We ran ωB97M-V/SMD//B3LYP-D4 on the aqueous cleavage of the Sn-O bond of Sn(OH)3-OSn(OH)3 (a cluster model of SnO2) by oxalic acid (plus 3 explicit H2O, etchant conc. 1 M, route beginning with attachment of the incoming group to the metal) (remark: this method missed its lab check; rough, as its top isn't a saddle; the metal has fewer neighbors than in many solids, so may react far more easily than its film; the metal may hold too few waters; ωB97M-V's barriers on metals are below measured ones; forms with a further bridge, which can be much lower, were left out) and found that its Gibbs energy barrier at 25 °C (largest rise from the reactants or any minimum reached first) is 54.9 kJ/mol and its log10 of the Eyring rate per bond in s⁻¹ (25 °C, 1 mol/L of etchant) is 3.2.
When the SiON wet-etch step in which HF₂⁻ cleaves the Si-O bond of the model cluster SiF₃-OSi(NH₂)₃ in water (+3 explicit H2O, 1 M etchant, associative route, 2nd alternative to the lowest route found) is calculated with r2SCAN-D4/SMD//B3LYP-D4 (remark: this method missed its lab check; rough, as a constrained structure stands in for a saddle), the Gibbs energy barrier at 25 °C (largest rise from the reactants or any minimum reached first) is 60.6 kJ/mol.
When the cleavage of the Zr–O bond by H₂SO₄ in water for the Zr(OH)₃-OZr(OH)₃ cluster model of ZrO₂ (3 extra explicit H2O, [preassociated etchant] = 1 M, via initial coordination of the entering group to the metal) is calculated with r2SCAN-D4/SMD//B3LYP-D4 (remark: this method missed its lab check; the metal has fewer neighbors than in many solids, so may react far more easily than its film; the metal may hold too few waters; ωB97M-V's barriers on metals are below measured ones; forms with a further bridge, which can be much lower, were left out), the Gibbs energy barrier at 25 °C (largest rise from the reactants or any minimum reached first) is 45.3 kJ/mol and the log10 of the Eyring rate per bond in s⁻¹ (25 °C, 1 mol/L of preassociated etchant) is 4.8.
We ran ωB97M-V/C-PCM//B3LYP-D4 on the wet-chemical oxidation of the Si-Ge bond in native-oxide-capped SiGe (Si(OSiH₃)₂(GeH₃)-GeH₃ cluster) by aqueous H₂O₂ (extra explicit H2O: 3, etchant: 1 mol/L, reaction type: multistep oxidation) (remark: this method missed its lab check; ωB97M-V's barriers for Ge and SiGe are far above those from measured etch rates) and found that its Gibbs energy barrier at 25 °C (largest rise from the reactants or any minimum reached first) is 111.3 kJ/mol and its log10 of the Eyring rate per bond in s⁻¹ (25 °C, 1 mol/L of etchant) is -6.7.
When the aqueous cleavage of the Si-O bond of Si((CH2)3NH2)(OH)2-OSiH3 (a cluster model of a low-k film or a silane's monolayer) by HF (microsolvated by 3 extra waters, 1 mol/L etchant, associative route) is calculated with ωB97M-V/C-PCM//B3LYP-D4 (remark: this method missed its lab check), the Gibbs energy barrier at 25 °C (largest rise from the reactants or any minimum reached first) is 52.8 kJ/mol and the log10 of the Eyring rate per bond in s⁻¹ (25 °C, 1 mol/L of etchant) is 3.5.
When the aqueous cleavage of the Sn-O bond of Sn(OH)3-OIn(OH)2(H2O) (a cluster model of an oxide of In, Ga, Zn or Sn, such as IGZO or ITO) by water (extra explicit H2O: 3, medium: pure water, reaction: hydrolysis) is calculated with ωB97M-V/C-PCM//B3LYP-D4 (remark: this method missed its lab check; the metal has fewer neighbors than in many solids, so may react far more easily than its film; the metal may hold too few waters; ωB97M-V's barriers on metals are below measured ones; forms with a further bridge, which can be much lower, were left out), the Gibbs energy barrier at 25 °C (largest rise from the reactants or any minimum reached first) is 57.3 kJ/mol and the log10 of the Eyring rate per bond in s⁻¹ (25 °C, in pure water) is 2.8.
When the aqueous oxidation of the Ge-H bond of GeH3-H by H2O2 (3 further explicit waters, etchant at 1 mol/L, one-step oxidation) is calculated with DLPNO-CCSD(T)/CBS//B3LYP-D4 plus ωB97M-V/SMD solvation (remark: this method missed its lab check; B3LYP-D4 and ωB97M-V disagree, so the saddle may be misplaced; ωB97M-V's barriers for Ge and SiGe are far above those from measured etch rates), the Gibbs energy barrier at 25 °C (largest rise from the reactants or any minimum reached first) is 139.3 kJ/mol and the log10 of the Eyring rate per bond in s⁻¹ (25 °C, 1 mol/L of etchant) is -11.6.
We ran ωB97M-V/C-PCM//B3LYP-D4 on the aqueous oxidation of the Si-Ge bond of SiH-Ge at a corner of a ten-atom cage cut from silicon and capped with H, as on a (111) face, with Si elsewhere (a cluster model of SiGe) by HO2⁻ (extra explicit H2O: 3, etchant: 1 mol/L, reaction type: multistep oxidation) (remark: this method missed its lab check; ωB97M-V's barriers for Ge and SiGe are far above those from measured etch rates) and found that its Gibbs energy barrier at 25 °C (largest rise from the reactants or any minimum reached first) is 51.9 kJ/mol and its log10 of the Eyring rate per bond in s⁻¹ (25 °C, 1 mol/L of etchant) is 3.7.
We ran ωB97M-V/SMD//B3LYP-D4 on the reaction in which peracetic acid oxidizes the Ge–Si bond of the SiGe model cluster GeH(SiH₃)F–SiH₃ in water (extra explicit H2O: 3, etchant: 1 mol/L, reaction type: multistep oxidation) (remark: this method missed its lab check; ωB97M-V's barriers for Ge and SiGe are far above those from measured etch rates) and found that its Gibbs energy barrier at 25 °C (largest rise from the reactants or any minimum reached first) is 88.7 kJ/mol, its log10 of the Eyring rate per bond in s⁻¹ (25 °C, 1 mol/L of etchant) is -2.7 and its log10 of the second-order Eyring rate constant per bond in L mol⁻¹ s⁻¹ (25 °C, dilute limit) is -2.7.
We ran PBE0-D3(BJ)/SMD//B3LYP-D4 on the Si-C bond-breaking step in wet etching of low-k SiCOH (modeled by the Si(OSiH₃)₂(OH)-CH₃ cluster) by aqueous HF₂⁻ (microsolvated by 3 extra waters, 1 mol/L etchant, associative route) (remark: this method missed its lab check) and found that its Gibbs energy barrier at 25 °C (largest rise from the reactants or any minimum reached first) is 164.8 kJ/mol and its log10 of the Eyring rate per bond in s⁻¹ (25 °C, 1 mol/L of etchant) is -16.1.
We ran ωB97M-V/C-PCM//B3LYP-D4 on the aqueous oxidation of the Si-Si bond of SiH2-SiH2 in the ring SiH2(SiH2)3 (a cluster model of amorphous silicon) by HO2⁻ (extra explicit H2O: 3, etchant: 1 mol/L, reaction type: multistep oxidation) (remark: this method missed its lab check) and found that its Gibbs energy barrier at 25 °C (largest rise from the reactants or any minimum reached first, even off the path) is 42.8 kJ/mol and its log10 of the Eyring rate per bond in s⁻¹ (25 °C, 1 mol/L of etchant) is 5.3.
When the cleavage of the Si–O bond by H₂SO₄ in water for the Si(OSiH₃)₃-OH cluster model of SiO₂ (associative reaction path, 1 M etchant as a preformed complex, 3 added explicit waters) is calculated with PBE0-D3(BJ)/SMD//B3LYP-D4 (remark: this method missed its lab check), the Gibbs energy barrier at 25 °C (largest rise from the reactants or any minimum reached first) is 80.0 kJ/mol and the log10 of the Eyring rate per bond in s⁻¹ (25 °C, 1 mol/L of preassociated etchant) is -1.2.
We ran r2SCAN-D4/SMD//B3LYP-D4 on the wet-etch step in which aqueous OH⁻ breaks the Si-H bond in silicon native oxide (modeled as the cluster Si(OSiH₃)₂(SiH₃)-H) (microsolvated by 3 extra waters, 1 mol/L etchant, associative route) (remark: this method missed its lab check) and found that its Gibbs energy barrier at 25 °C (largest rise from the reactants or any minimum reached first) is 34.3 kJ/mol and its log10 of the Eyring rate per bond in s⁻¹ (25 °C, 1 mol/L of etchant) is 6.8.
We ran PBE0-D3(BJ)/SMD//B3LYP-D4 on the breaking of the Si–O bond by aqueous HF in a Si(NH₂)₂(OH)-OSiH₃ cluster representing silicon oxynitride (microsolvated by 3 extra waters, 1 mol/L etchant, associative route) (remark: this method missed its lab check; probably overstates the barrier, as another protonated group would leave first) and found that its Gibbs energy barrier at 25 °C (largest rise from the reactants or any minimum reached first) is 66.8 kJ/mol and its log10 of the Eyring rate per bond in s⁻¹ (25 °C, 1 mol/L of etchant) is 1.1.
When the rupture of the Ge–H bond in Ge(GeH₃)(OH)₂-H (a cluster representing germanium) on reaction with HF₂⁻ in aqueous medium (microsolvated by 3 extra waters, 1 mol/L etchant, associative route) is calculated with PBE0-D3(BJ)/SMD//B3LYP-D4 (remark: this method missed its lab check; ωB97M-V's barriers for Ge and SiGe are far above those from measured etch rates), the Gibbs energy barrier at 25 °C (largest rise from the reactants or any minimum reached first) is 109.8 kJ/mol and the log10 of the Eyring rate per bond in s⁻¹ (25 °C, 1 mol/L of etchant) is -6.5.
When the cleavage of the Al–O bond by HBr in water for the Al(OH)₂(H₂O)-OAl(OH)₂(H₂O) cluster model of Al₂O₃ (3 extra explicit H2O, [etchant] = 1 M (pre-associated), not the lowest path found, metal first coordinates the incoming group) is calculated with ωB97M-V/C-PCM//B3LYP-D4 (remark: this method missed its lab check; the metal has fewer neighbors than in many solids, so may react far more easily than its film; the metal may hold too few waters; ωB97M-V's barriers on metals are below measured ones; forms with a further bridge, which can be much lower, were left out), the Gibbs energy barrier at 25 °C (largest rise from the reactants or any minimum reached first) is 46.8 kJ/mol.
When the Si-C bond-breaking step in wet etching of low-k SiCOH (modeled by the Si(OH)₃-CH₃ cluster) by H₃PO₄ in water (dissociative reaction path, 1 M etchant, 3 added explicit waters) is calculated with ωB97M-V/SMD//B3LYP-D4 (remark: this method missed its lab check), the Gibbs energy barrier at 25 °C (largest rise from the reactants or any minimum reached first) is 173.2 kJ/mol, the log10 of the Eyring rate per bond in s⁻¹ (25 °C, 1 mol/L of etchant) is -17.6 and the log10 of the second-order Eyring rate constant per bond in L mol⁻¹ s⁻¹ (25 °C, dilute limit) is -17.6.
We ran ωB97M-V/SMD//B3LYP-D4 on the aqueous-phase hydrolysis of the Si-O linkage by H₃O⁺ in the Si(OH)₂F-OSiH₃ cluster representing SiO₂ (microsolvated by 6 extra waters, 1 mol/L etchant, associative route) (remark: this method missed its lab check; probably too high, as the hydronium must stay beside the bond) and found that its Gibbs energy barrier at 25 °C (largest rise from the reactants or any minimum reached first) is 64.2 kJ/mol, its log10 of the Eyring rate per bond in s⁻¹ (25 °C, 1 mol/L of etchant) is 1.6 and its log10 of the second-order Eyring rate constant per bond in L mol⁻¹ s⁻¹ (25 °C, dilute limit) is 1.6.
We ran PBE0-D3(BJ)/SMD//B3LYP-D4 on the aqueous cleavage of the Si-H bond of Si(SiH3)(CH3)(OH)-H (a cluster model of silicon with carbon) by water (in pure water, 3 extra waters treated explicitly, associative pathway other than the most favorable one found) (remark: this method missed its lab check) and found that its Gibbs energy barrier at 25 °C (largest rise from the reactants or any minimum reached first) is 111.9 kJ/mol.
We ran PBE0-D3(BJ)/SMD//B3LYP-D4 on the aqueous cleavage of the Si-C bond of Si(OH)3-CH2OH (a cluster model of a low-k film, as made or after a plasma) by water (3 further explicit waters, in pure water, an alternative to the lowest path found, associative path) (remark: this method missed its lab check) and found that its Gibbs energy barrier at 25 °C (largest rise from the reactants or any minimum reached first) is 170.3 kJ/mol.
We ran LC-ωPBE-D3(BJ)/SMD//B3LYP-D4 on the aqueous cleavage of the Si-O bond of Si(OH)F2-OSiH3 (a cluster model of SiO2) by NH2O⁻ (3 further explicit waters, etchant at 1 mol/L, an alternative to the lowest path found, associative path) (remark: this method missed its lab check) and found that its Gibbs energy barrier at 25 °C (largest rise from the reactants or any minimum reached first) is 97.6 kJ/mol.
We ran ωB97M-V/C-PCM//B3LYP-D4 on Si nitride Si-N scission by H₃PO₄ (Si(NH₂)(OH)₂-NH₂ cluster, aqueous phase) (3 additional explicit water molecules, 1 M etchant, associative pathway, not the lowest path found) (remark: this method missed its lab check; ωB97M-V's Si-N barriers are far below those from measured etch rates) and found that its Gibbs energy barrier at 25 °C (largest rise from the reactants or any minimum reached first) is 30.1 kJ/mol.
We ran ωB97M-V/SMD//B3LYP-D4 on the aqueous cleavage of the Si-H bond of Si(OH)-H on an edge of a ten-atom cage cut from silicon and capped with H, as on a (100) face (a cluster model of silicon) by HF2⁻ (microsolvated by 3 extra waters, 1 mol/L etchant, associative route) (remark: this method missed its lab check) and found that its Gibbs energy barrier at 25 °C (largest rise from the reactants or any minimum reached first) is 75.6 kJ/mol, its log10 of the Eyring rate per bond in s⁻¹ (25 °C, 1 mol/L of etchant) is -0.5 and its log10 of the second-order Eyring rate constant per bond in L mol⁻¹ s⁻¹ (25 °C, dilute limit) is -0.5.
We ran ωB97M-V/C-PCM//B3LYP-D4 on the aqueous cleavage of the Si-O bond of SiF3-OAs(OH)2 (a cluster model of arsenic-doped oxide) by HF (3 further explicit waters, etchant at 1 mol/L, associative path) (remark: this method missed its lab check) and found that its Gibbs energy barrier at 25 °C (largest rise from the reactants or any minimum reached first) is 46.5 kJ/mol and its log10 of the Eyring rate per bond in s⁻¹ (25 °C, 1 mol/L of etchant) is 4.7.